First-principles data

Task: estimate the r2SCAN+rVV10 result for Lu-substituted wurtzite AlN (25% cation-site substitution) (stress-free, one quasi-random Al36Lu12N48 cell, uniform polarization reversal through the layered hexagonal structure) (remark: not checked against measurements).
Answer: energy barrier to polarisation reversal, ΔEb 191.9 meV per formula unit, energy difference between the reversed and initial states at fixed dopant positions 7.8 meV per formula unit and c-axis spontaneous polarization, half the polarization change on switching 115.1 μC/cm2

Q: What does rev-vdW-DF2 on r2SCAN+rVV10 geometries give for an individual S atom on a suspended single-layer h-BN membrane with an isolated nitrogen monovacancy (the relaxed defect's two sides differ, and one is called the upper, at the transition state for passing through)?
A: The net spin magnetisation is 1 μ_B.

Task: estimate the r2SCAN with a full core hole result for an O atom (neighbours In at 2.13 Å (which has 5 O), Ga at 2.17 Å (5 O), In at 2.21 Å (5 O), In at 2.25 Å (6 O); 2.35 Å from the defect) at an O vacancy (charge +2; the missing O was bonded to 3 In and 1 Zn; nearest metals In at 2.2 Å, In at 2.4 Å, Zn at 2.5 Å, In at 2.5 Å and Zn at 3.1 Å) in InGaZnO4 with an amorphous structure (remark: such values missed their lab check; a learned potential made the glass).
Answer: O K-edge XAS onset shift vs. the same atom in the defect-free structure -0.43 eV and O K-edge XAS centroid shift vs. the same atom in the defect-free structure -0.51 eV

Task: estimate the RPBE//rev-vdW-DF2 result for the reaction CH3NHCHCH* → CH3NCHCH* + H* on Co/Si-terminated CoSi(100).
Answer: forward barrier Ea,fwd, referenced to the adsorbed reactant 0.95 eV

Task: estimate the ωB97M-V/SMD//B3LYP-D4 with no outer waters result for Co(C2O4)(OH)(H2O)3⁻ (aq) (octahedral, quartet, ligand bound by 2 carboxyl O; ligand, in any protonation state: oxalate).
Answer: Co partial atomic charge (IAO) 1.39 e, intrinsic atomic orbital charge on the oxalate ligand -1.79 e, net IAO charge on coordinated hydroxide -0.80 e, mean q_IAO per H₂O ligand 0.07 e, partial charge on the most positive H atom from intrinsic atomic orbital analysis 0.427 e and spin population ρs(Co) 2.77

Q: What does transition-state theory with Eckart tunneling on PBE0-D3(BJ)//ωB97X-D3(BJ) give for the gas-phase protolysis CoCp(CO)2 + CH3OH → Co(CH3O)(CO)2 + CpH (remark: the same calculation in ωB97M-V missed its lab check on rates; needs a change of spin, so may be far slower)?
A: The log₁₀ k∞ at 100 °C (triplet PES, k∞ in cm³ molec⁻¹ s⁻¹) is -28.3, the log₁₀ k∞ at 200 °C (triplet PES, k∞ in cm³ molec⁻¹ s⁻¹) is -25.1, the log₁₀ k∞ at 300 °C (triplet PES, k∞ in cm³ molec⁻¹ s⁻¹) is -23.0 and the log₁₀ k∞ at 400 °C (triplet PES, k∞ in cm³ molec⁻¹ s⁻¹) is -21.5.

Task: estimate the rev-vdW-DF2 result for Si-terminated hexagonal MoSi2(10-11) with an adsorbed layer of C6H6 (1.07 nm² cell) (remark: the surface itself rearranges; at best metastable in rev-vdW-DF2; a forced packing, past saturation).
Answer: work function for an areal density of 3.7 adsorbates per nm² 4.14 eV and q_Bader per adsorbate (average, 3.7 nm⁻²) -1.04 e

Task: estimate the rev-vdW-DF2 result for CH2C(O)CHC(CH2)O* on Pt(111).
Answer: adsorbate net charge from Bader charge analysis -0.45 e, ΔΦ_ads at an area of 1.29 nm² per adsorbate -0.58 eV and highest harmonic vibrational frequency of the adsorbate 3106 1/cm